DFT results

- reaction Ru(EtCp)2* → Ru(cyclo[C(CHCH3)CHCHCHCH])(EtCp)* + H* on Ru(0001) precovered with 1.3 (EtCp) per nm², in-plane cell area 1.59 nm²: RPBE//rev-vdW-DF2 (remark: any barrier to entering the layer is left out) E_TS relative to the gas-phase reactant 2.05 eV
- decomposition of adsorbed RhCl(CO)₂ to adsorbed RhCl(CO) and adsorbed CO on Rh(111) with 9.9 preadsorbed Si atoms per nm², slab cell with a surface area of 1.01 nm²: r2SCAN+rVV10//rev-vdW-DF2 (remark: the same calculation in rev-vdW-DF2 missed its lab check on clean surfaces' barriers; the slab's lower magnetic state isn't used) E_TS relative to the gas-phase reactant -3.26 eV, TS energy shift, covered minus clean surface, gas-referenced 0.56 eV
- splitting of an adsorbed N2 molecule into 2 N adatoms on F-precovered Mo(110), F coverage 10.7 nm⁻², in-plane cell area 1.12 nm²: r2SCAN+rVV10//rev-vdW-DF2 (remark: the same calculation in rev-vdW-DF2 missed its lab check on clean surfaces' barriers; the layer has a lower arrangement that the search missed; the layer rearranges into a higher form than its reference, and a lower one may exist; any barrier to entering the layer is left out) E_TS relative to the gas-phase reactant -0.35 eV
- the reaction HCHO* → HCO* + H* on Ir(111) precovered with 1.9 (MeCp) per nm², 1.61 nm² cell: optB88-vdW//rev-vdW-DF2 (remark: the same calculation in rev-vdW-DF2 missed its lab check on clean surfaces' barriers; any barrier to entering the layer is left out; the saddle is mainly another motion than the bond's breaking) E_TS relative to the gas-phase reactant -0.81 eV